Compound	Symmetry	Case	Method	Remark	Result
α-Al$_{2}$O$_{3}$	-	pair made of substitutional Ca on the Al site and the O vacancy, in its lowest form at each charge	HSE06	the supercell may bias an open shell's anisotropy; not checked against measurements	CTL (+1/0) referenced to the valence band edge, cell volume changed hydrostatically by -1.5% 4.004 eV; CTL (+1/0) referenced to the valence band edge, cell volume changed hydrostatically by +1.5% 4.037 eV; thermodynamic transition level ε(+1/0) relative to the valence band maximum under -2% biaxial strain in the (001) plane 3.942 eV; thermodynamic transition level ε(+1/0) relative to the valence band maximum under +2% biaxial strain in the (001) plane 3.913 eV; thermodynamic transition level (+1/0) relative to the valence band maximum, uniaxial stress along [100] giving -1% strain, energetically preferred orientation 4.037 eV; thermodynamic transition level (+1/0) relative to the valence band maximum, uniaxial stress along [100] giving +1% strain, energetically preferred orientation 4.019 eV
MgZnO$_{2}$	Pmc2$_{1}$	substitutional Ta on the Zn site, an ordered alloy, with the pure elements as reservoirs	rev-vdW-DF2 with HSE06 band edges	a lower state may be missing; an unsure finite-size correction; not checked against measurements	defect formation enthalpy with the Fermi energy at midgap -2.98 eV; equilibrium charge state for a mid-gap Fermi level 3 e
adsorbate-free Cu(110) surface	-	ordered monolayer of the amine C6H7N (R-NH2 → RNH2*, R = phenyl)	optB88-vdW on rev-vdW-DF2 geometries	this kind of calculation missed its lab check	grafting density σ with minimum energy per molecule (σ = 3.19, 3.72 or 4.46) 3.19 molecules/nm²
monoclinic ZrO2	P21/c	interstitial C, net spin 1 μB at charge +3 and 0 μB at charge +2, in a metastable form at charge +2	DD-r2SCAN	one charge is never the lowest (negative U); such values missed their lab check	reorganization energy in charge state +3, from the optimized geometry of charge state +2 1.90 eV; Huang–Rhys factor on the q = +3 potential energy surface, starting from the q = +2 structure 40; effective phonon energy ħΩ in charge state +3, along the +3/+2 configuration coordinate 44 meV; reorganization energy in charge state +2, from the optimized geometry of charge state +3 1.80 eV; Huang–Rhys factor on the q = +2 potential energy surface, starting from the q = +3 structure 34; effective phonon energy ħΩ in charge state +2, along the +3/+2 configuration coordinate 49 meV
OH-terminated α-cristobalite SiO$_{2}$(101) with 4.9 single Si-OH groups per nm²	-	band of the Si-O stretch of OH bonded to Si (mixed with the motion of the slab's own bonds; 2 modes per cell) at the reacting site after the step O-HfI3* + H2O → O-HfI2(OH)* + HI (earlier: HfI4 binds at O-H and loses I as HI), 1.6 nm² cell	rev-vdW-DF2	the product may have lower forms	average length of the stretching bonds 1.631 Å
near-interfacial V_O in model 2 of an amorphous SiO$_{2}$/InGaZnO$_{4}$ bilayer, both layers amorphous	-	0.5 Å into the amorphous InGaZnO4 from interface 1	HSE06	one site in one model; one charge is only metastable; includes a wider rearrangement of the stack; the carrier is trapped on other atoms nearby; this method missed its lab check	(0/-1) charge transition level above the VBM of amorphous InGaZnO$_{4}$ 4.06 eV
zero-bias MIM junction of FE Hf$_{0.5}$Zr$_{0.5}$O$_{2}$(001) (Pca2_1) with Mo(110) on both sides	-	8 cation planes thick, ordered alloy, bcc Mo strained to fit the film, abrupt single-domain model, polarization counted from cubic fluorite, with V in place of all the outermost cations and 1/2 O added for each outermost cation at its top interface, at the bottom electrode	LDA on r2SCAN+rVV10 geometries	the same calculation in r2SCAN+rVV10 missed its lab check; sensitive to spin; includes any change in the interface's bonding	Φ$_{n}$(P away from electrode) − Φ$_{n}$(P toward electrode) 0.20 eV
AlN(10$\bar{1}$0) (clean surface)	-	C atom (in C2H6N; bonded to 2 H and N, and to N of the surface) of reacted Sn(NMe2)4 (split into C4H12N2Sn (on Al and N), C2H6N (on Al and N) and C2H6N (on Al)), coverage 0.59 per nm²	r2SCAN ΔSCF on r2SCAN+rVV10 geometries	not checked against measurements; other products may be lower	C 1s core-level shift (CLS) referenced to C with 3 H and one N as bonded neighbors in the isolated Sn(NMe2)4 molecule 0.74 eV; initial-state contribution to the C 1s core-level shift relative to C bonded to 3 H and N in gas-phase Sn(NMe2)4 2.36 eV; screening part of the carbon 1s chemical shift, ref. C bound to 3 H and N in gaseous TDMASn -1.62 eV
amorphous mixed oxide of indium, gallium and zinc in the atomic proportions 1:1:2	-	O atom (neighbours Ga at 1.82 Å (which has 3 O), Zn at 1.96 Å (4 O), In at 2.02 Å (4 O); 2.8 Å from the defect) at an O vacancy with one H 2.2 Å away (charge 0; as H on metal; the missing O was bonded to 2 Ga and 1 Zn; the metals nearest to the vacant site are Ga at 1.9 Å, Zn at 2.5 Å, Ga at 2.7 Å, Zn at 3.1 Å and Zn at 3.2 Å)	r2SCAN	a learned potential made the glass; this form is never the stable one in HSE06	integrated s spin density within the atom's PAW sphere 0.005 electrons; n$_{p}$↑ − n$_{p}$↓ within the atomic PAW sphere 0.049 electrons
(111) face of silicon with Br at a coverage of 2.6 nm⁻² substituting for H in an original termination of one H per outermost atom	-	recoil ejection of SiBr from the surface, kick along the outward normal to the group SiBr as a whole, which has 3 Si-Si bonds to the surface and whose Si lies 2.25 Å below the highest atom, 1.15 nm² cell at 0 K, one trajectory after a recoil of 18.73 eV	r2SCAN molecular dynamics	-	attractive force drawing SiBr back to the surface after 9.1 fs 3.33 eV/Å; attractive force drawing SiBr back to the surface after 18.58 fs 4.77 eV/Å; attractive force drawing SiBr back to the surface after 28.37 fs 4.00 eV/Å; attractive force drawing SiBr back to the surface after 38.53 fs 2.50 eV/Å; attractive force drawing SiBr back to the surface after 50.91 fs 1.99 eV/Å; attractive force drawing SiBr back to the surface after 62.08 fs 1.88 eV/Å
amorphous In-Ga-Zn oxide (In:Ga:Zn = 3:1:2)	-	Zn atom (neighbours O at 1.95, 1.97 and 2.00 Å; H at 1.64 Å; nearest metal Zn at 3.12 Å; 1.64 Å from the defect) at two interstitial H from a split H2 (charge 0; as one H on metal and a hydroxyl; the metals nearest to either H are Zn at 1.6 Å, Zn at 1.9 Å, Ga at 2.3 Å, Zn at 2.5 Å and In at 2.7 Å)	r2SCAN ΔSCF	not checked against measurements; a learned potential made the glass; includes a lasting rearrangement of the glass	Zn 2p XPS binding energy shift vs. the mean over Zn atoms in the defect-free film 0.11 eV
o-HfO$_{2}$	Pca2$_{1}$	pair made of substitutional N on the O site and substitutional Sc on the Hf site, charge +1, spin 1/2, on the O site with 3 Hf at a mean 2.10 Å, about C1 symmetry, nucleus: Sc with 6 O at 1.99 to 2.27 Å and 1 N at 2.08 Å, part of the defect, 2.08 Å from the atom with the most spin	DD-PBE0 on HSE06 geometries	transition-metal guests' couplings missed their lab check; the electron may be partly the host's own	Fermi contact hyperfine coupling of ⁴⁵Sc -7.94 MHz; b(⁴⁵Sc) (where A$_{∥}$ = a + 2b) 3.42 MHz